In experiments on undoped GeO2 (rutile, P42/mnm), the band gap is 4.68 eV. According to HSE06 hybrid DFT, B substituting for Ge in rutile GeO2 (P42/mnm) (25% B) has a calculated widest gap near the Fermi level of 2.217 eV, a calculated gap between filled and empty levels of 0.000 eV, a net spin moment of the cell of 1 μB and a largest spin moment on one atom of 0.425 μB.
At the HSE06 hybrid DFT level, V3WIr4 (#44) shows a calculated band gap of 0.0 eV.